Formula	Case	Theory	Shortest bond length Mg-O [Å]	Longest bond length Mg-O [Å]
hydroxylated MgO(111), with 13.1 bridging OH per nm²	surface Mg atom (bonded to 6 O; 1.1 Å below the surface's top heavy atom; one of 12 alike)	r2SCAN+rVV10	2.01	2.10